Simulation summary

| crystal | space group | system | functional | remark | surface energy [J/m²] |
|---|---|---|---|---|---|
| Co4N | Pm-3m | (310) surface | DFT (r2SCAN) | - | 1.95 |
| ZrLu<sub>2</sub>N<sub>3</sub>(110) surface | I4/mmm | - | DFT (r2SCAN) | - | 1.43 |
| TlGeTe<sub>2</sub>(110) surface | I4/mcm | - | r2SCAN+rVV10 | - | 0.33 |
| Cu<sub>3</sub>CsSe<sub>3</sub>(11-22) surface | P6<sub>3</sub>/mcm | - | r2SCAN+rVV10 | - | 0.21 |
| cadmium aluminum oxide(11-20) surface | R-3 | - | DFT (r2SCAN) | - | 1.16 |
| BaNa<sub>2</sub>O(113) surface | P4/nmm | - | DFT (r2SCAN) | - | 0.31 |
| CuAl3P2Se2 | P-4m2 | (001) surface | r2SCAN+rVV10 | may be polar | 1.36 |
| Ti<sub>2</sub>CdO<sub>5</sub>(041) surface | Cmcm | - | DFT (r2SCAN) | - | 0.88 |